Task: estimate the r2SCAN+D3(BJ) result for PdO2F2 in P-1 (+1.6% biaxial strain in the (100) plane).
Answer: strain energy 1.672 meV per atom and average in-plane stress (tensile positive) 1.634 GPa

Q: What does optPBE-vdW give for K1 Nb1 S3 in Amm2 (uniaxial [001] strain of -3.6%) (remark: doubtful: it relaxed to a cell whose proportions differ from the given one's by over 8%)?
A: The strain energy is 1.455 meV per atom and the uniaxial stress (tension positive) is -0.420 GPa.

Task: estimate the PET-OMat-S (machine-learned potential) result for CuAl2-type Mo2B (+1% (001) biaxial strain).
Answer: strain energy 2.909 meV per atom and average in-plane stress (tensile positive) 3.783 GPa

Task: estimate the PET-OMAD-S (machine-learned potential) result for ordered Ta1.5Nb0.5O3 in P-1 (uniaxial [100] strain of -2.4%).
Answer: strain energy 6.142 meV per atom and uniaxial stress (tension positive) -5.995 GPa

Task: estimate the LDA result for C1 Na2 O3 in P63/mmc (-0.5% (0001) biaxial strain).
Answer: strain energy 0.272 meV per atom and average in-plane stress (tensile positive) -0.766 GPa

Task: estimate the EAM (force field) result for Au8Ag in I4/mmm (-1% uniaxial strain along [110]).
Answer: strain energy 0.362 meV per atom and uniaxial stress (tension positive) -0.620 GPa

Task: estimate the PBEsol result for As1 In5 Sb2 Sn1 Te1 in P1 (+2% (001) biaxial strain).
Answer: strain energy 5.175 meV per atom and average in-plane stress (tensile positive) 1.240 GPa

Q: What does rev-vdW-DF2 give for ordered MoS0.5Se1.5 in P3m1 (+1.5% (0001) biaxial strain)?
A: The strain energy is 5.837 meV per atom and the average in-plane stress (tensile positive) is 3.225 GPa.